We ran PW91 on a Cd dopant on an Al site in ordered In0.5Al0.5P (P-4m2, tetragonal) (1 in every 8 substituted) (remark: doubtful: it includes the strain energy of another functional's geometry) and found that its substitution energy is 1.8 eV.